Simulation summary

* tetragonal ZnNbPt$_{2}$ (space group P4/mmm), on the lattice of MgNbPt2: PET-OMAD-S (machine-learned potential) (remark: without LO-TO splitting) highest Γ-point phonon frequency 203 cm-1
* Cd3HgS2Te2 (space group P3m1), -1% uniaxial strain along [0001]: MACE-MPA-0 (machine-learned potential) lowest optical phonon frequency at Γ (imaginary shown as negative) 22.52 cm-1
* trigonal Zr$_{4}$Si$_{2}$CN (space group P-3m1), -2.25% biaxial strain in the (0001) plane: optB86b-vdW near-Fermi-level density of states (DOS, window half-width ≈ 0.2 eV) 0.345 states/eV per atom, E$_{strained}$ − E$_{unstrained}$ 13.45 meV per atom, direction-averaged in-plane stress σ$_{ip}$ (positive for tension) -6.175 GPa
* orthorhombic Zn$_{2}$SiO$_{4}$ (space group Cmmm): optB88-vdW enthalpy of formation -2.03 eV/atom; vs experiment: Zn2SiO4 (willemite, R-3): formation enthalpy -1645 kJ/mol, or -2.4352 eV/atom (298 K)
* monoclinic Cu$_{2}$ZnSnSe$_{3}$Te (space group Cm), +1.2% biaxial strain in the (001) plane: PET-MAD-S 1.6 (machine-learned potential) atomic volume 24.7 A^3/atom
* monoclinic Nb$_{6}$C$_{2}$ON$_{3}$ (space group Cm), -2.4% biaxial strain in the (001) plane: GGA-PBEsol atomic volume 11.1 A^3/atom
* cubic Ti$_{2}$MoNi (space group Fm-3m), on the lattice of Ti2MoAl: optB88-vdW+SOC near-Fermi-level density of states (DOS, window half-width ≈ 0.2 eV) 0.626 states/eV per atom, largest local spin magnetic moment μ$_{spin}$ 0.000 Bohr magnetons
* rhombohedral InAl$_{3}$As$_{2}$Sb$_{2}$ (space group R3m), at 3 GPa: revTPSS atomic volume 26.3 A^3/atom
* alpha-SnS (space group Pnma), -2.4% biaxial strain in the (010) plane: GGA-PBEsol (remark: doubtful: it relaxed to a cell whose proportions differ from the given one's by over 8%; without LO-TO splitting) highest Γ-point phonon frequency 284 cm-1
* tetragonal Ti$_{2}$PtPd (space group P4/mmm): EAM (force field) atomic volume 16.3 A^3/atom
* orthorhombic Ti$_{3}$Sn: GGA-PBEsol near-Fermi-level density of states (DOS, window half-width ≈ 0.2 eV) 1.085 states/eV per atom
* tetragonal Zr$_{2}$AuZn (space group P4mm): r²SCAN phonon-limited basal-plane resistivity at 300 K 19.35 micro-ohm cm, phonon-limited electrical resistivity ρ$_{c}$ at 300 K 70.15 micro-ohm cm, total EPC strength λ 0.286, electronic MFP λ$_{e}$ (T = 300 K) 8.188 nm
* tetragonal Mo$_{4}$Ru (space group I4/m): HSE (remark: doubtful: it includes the strain energy of another functional's geometry) enthalpy of formation 0.11 eV/atom
* tetragonal Cu$_{2}$Co$_{2}$PtNi (space group P4/mmm): WC atomic volume 11.6 A^3/atom
* cubic MgZn$_{3}$Se$_{4}$ (space group P-43m): r²SCAN+D4 hole conductivity effective mass (directional harmonic mean) 0.341 mₑ
* hexagonal MgAg$_{2}$Zn$_{3}$ (space group P6/mmm): HISS B$_{0}$ 76 GPa
* tetragonal Rh$_{2}$ZnAl (space group P4/mmm): r²SCAN unit-cell edge length a 2.974 Å, length of lattice vector c 5.974 Å, ρ 9.371 g/cm^3, nearest-neighbor distance averaged over all atoms 2.570 Å
* trigonal Zr$_{2}$SSe$_{2}$Te (space group P3m1): DFT-LDA lowest optical phonon frequency at Γ (imaginary shown as negative) 33.27 cm-1
* BaMg6Al2 (space group P4/mmm): PBEsol+D3(BJ) atomic volume 23.5 A^3/atom
* monoclinic Rb$_{3}$BAs$_{2}$ (space group C2/c), +3.6% shear strain between [001] and [010]: SevenNet-0 (machine-learned potential) (remark: doubtful: it relaxed to a cell whose proportions differ from the given one's by over 8%) E$_{strained}$ − E$_{unstrained}$ 0.770 meV per atom, shearing stress 0.187 GPa
* tetragonal Ga$_{2}$Al$_{3}$P$_{5}$ (space group I-4m2), at 3 GPa: GGA-PBEsol (remark: without LO-TO splitting) highest Γ-point phonon frequency 482 cm-1
* monoclinic Ba$_{2}$Mg$_{2}$TeSe$_{3}$ (space group Pm): GGA-PBEsol (remark: doubtful) electron band mass 0.58 mₑ
* tetragonal Al$_{5}$PSb$_{4}$ (space group I-4), -2.4% biaxial strain in the (001) plane: GGA-PBEsol (remark: without LO-TO splitting) highest Γ-point phonon frequency 406 cm-1
* monoclinic HgGe$_{2}$ZnTe$_{4}$ (space group C2/m): r²SCAN+rVV10 near-Fermi-level density of states (DOS, window half-width ≈ 0.2 eV) 0.368 states/eV per atom